## triclinic Na2CoU2(C2O4)6·4H2O (P-1)
r2SCAN+U results
absolute value of eQV_zz/h at the cobalt nucleus: 108 MHz
position of the highest-frequency peak in the cobalt NQR spectrum: 20.9 MHz

## tetragonal CaPt4Sb2 (P4_2/mnm)
DFT-r2SCAN results
absolute value of eQV_zz/h at the antimony nucleus: 50.4 MHz
position of the highest-frequency peak in the antimony NQR spectrum: 15.1 MHz